First-principles data

DFT (r2SCAN) predicts that monoclinic La2GaAlO6 (C2/m) has a CBM effective mass of 0.75 m₀.

DFT (r2SCAN) gives orthorhombic LaFe4Si (Cmmm) a minimum Fe–Fe interatomic distance of 2.50 angstrom, a minimum iron–silicon bond distance d_min of 2.53 angstrom and a minimum lanthanum–iron bond distance d_min of 2.95 angstrom.

DFT (r2SCAN) predicts that tetragonal Hf4IrAs (P4/mcc) has an arsenic 4p occupation number per atom of 3.6 and an occupied As 4p band center relative to the Fermi level of -4.38 eV.

r²SCAN+rVV10 gives tetragonal RbK4Br5 (I4/mmm) an avg. Bader charge (Rb) of 0.82 e, an avg. Bader charge (K) of 0.84 e and an avg. Bader charge (Br) of -0.84 e.